Ca5Pd2 (C2/c), (001) facet, 7.6 Å film by LDA (remark: doubtful: it includes the strain energy of another functional's geometry) → surface energy 0.8 J/m2
SnV (P6/mmm), (10-11) facet, 7.6 Å film by PET-OMat-S (machine-learned potential) → surface energy 1.6 J/m2
SrB2C2 (P4/mbm), (100) surface, 13.5 Å film by GGA-PBEsol → surface energy 2.1 J/m2
FePt2 (I4/mmm), (101) surface, 13.2 Å film by MACE-MPA-0 (machine-learned potential) → surface energy 2.0 J/m2
BaCu2In (R-3m), (11-20) surface, 4.5 Å film by GGA-PBEsol → surface energy 0.8 J/m2
BaCaZn (I4mm), (100) facet, 13.5 Å film by HSE (remark: doubtful: it includes the strain energy of another functional's geometry) → surface energy 0.6 J/m2
Pt4Cu5 (I4/mmm), (001) surface, 3.8 Å film by PET-OMat-S (machine-learned potential) → surface energy 1.8 J/m2
K2CaSn2S4 (C2/m), (100) surface, 13.0 Å film by r²SCAN → surface energy 0.3 J/m2